Within harmonic transition-state theory on optB88-vdW//rev-vdW-DF2, the cyclo[CH(SiH<sub>3</sub>)CHCHCHCH](a) → Cp(a) + SiH<sub>3</sub>(a) step on a Mo<sub>3</sub>Si(110) slab with Si termination (remark: the same calculation in rev-vdW-DF2 missed its lab check on barriers) is found to have a log10 of the forward rate coefficient in s⁻¹ at 200 °C of 9.7, a log10 of the forward rate coefficient in s⁻¹ at 300 °C of 10.4, a log10 of the forward rate coefficient in s⁻¹ at 400 °C of 10.9, a log10 of the site-normalized backward rate constant in s⁻¹ at unit coverages, 300 °C of 9.4 and a reactive sticking coefficient at 300 °C (log10) of 0.0.

Within transition-state theory on optB88-vdW//r²SCAN+rVV10, the reaction C6H13S* + H2O → HexSH + OH* at a full inhibitor layer of hexanethiol (bound by HexSH → C6H13S* + ½ H2; 6.1 per nm²) on W (110), bare (1.48 nm² cell, gas at 10 Pa) (remark: r2SCAN+rVV10 missed its lab check on layers' densities and losses; a higher saddle may lie on the way; an unconfirmed saddle; the reference surface relaxed to a lower form; the saddle may be that of another motion; with estimated vibrations) is found to have a log10(k<sub>rev</sub>/s⁻¹) at 250 °C of 12.2 and a decadic logarithm of the reaction probability per incident molecule at 250 °C of -19.0.

An F atom (bonded to Al) of intact adsorbed AlF3 on α-cristobalite SiO2(101) with 4.9 single silanols per nm² (coverage 0.61 per nm²) was studied in r²SCAN+rVV10, where its d_F-Al equals 1.64 angstrom and its vertical offset Δz from the highest non-H atom of the pre-adsorption surface equals 2.7 angstrom.

an unsupported (100) nanosheet comprising 6 cationic layers of orthorhombic Pca21-HfO<sub>2</sub> (polar axis c, bare) was studied in r²SCAN+rVV10 (remark: not checked against measurements), where its polar displacement in the middle of the film as a fraction of the bulk value, along the bulk displacement direction equals 85 %, its magnitude of the in-plane relative cation–anion displacement in the middle of the slab equals 0.246 angstrom and its mid-film cation–anion polar displacement (out-of-plane magnitude) equals 0.000 angstrom.

HfCl<sub>4</sub> on Si(100)-(2×1) bearing a NH<sub>2</sub>–H pair on every dimer in the same-side (non-alternating) arrangement along the row (coverage 0.85 per nm², intact) was studied in r²SCAN+rVV10, where its adsorbate net charge from Bader analysis equals -0.16 e and its ΔE<sub>vac</sub> on adsorption equals 1.43 eV.

Within DFT-PBEsol, polar orthorhombic HfO<sub>2</sub> (Pca2₁) with N on 3.12% of anion sites, charge-compensated by vacancies on 1.56% of O sites ((111) film at +2% biaxial strain, Hf32O61N2 cell) (remark: not checked against measurements) is found to have a calculated VBM–CBM gap (counting any defect levels) of 3.4 eV.

Within harmonic transition-state theory on RPBE//rev-vdW-DF2, NH<sub>2</sub>_ad → NH_ad + H_ad on PtSi (011) (Si-terminated, axes b < a < c) is found to have a log10 of the forward rate coefficient in s⁻¹ at 200 °C of -6.5, a log10 of the forward rate coefficient in s⁻¹ at 300 °C of -3.2 and a log10 of the forward rate coefficient in s⁻¹ at 400 °C of -0.8.

Within transition-state theory on rev-vdW-DF2//r²SCAN+rVV10, the reaction O-H* + MoCl5 → O-MoCl4* + HCl at a full inhibitor layer of 3-hexyne (bound by hexyne + H* → C6H11*; 2.7 per nm²), less one molecule per cell, on amorphous TiO<sub>2</sub> surface with an OH density of 4.1 nm⁻² (1.46 nm² cell, gas at 10 Pa) (remark: not checked against measurements; an unconfirmed saddle; its electronic state is in doubt; one patch of a glass that a learned potential made; the separated products may be too high; with estimated vibrations) is found to have a log10 of the net rate per site in s⁻¹ at 250 °C, ignoring competing reactions of 1.0, a log10 of the net rate per site in s⁻¹ at 400 °C, ignoring competing reactions of 0.7 and a log10 of the net rate per site in s⁻¹ at 550 °C, ignoring competing reactions of 0.6.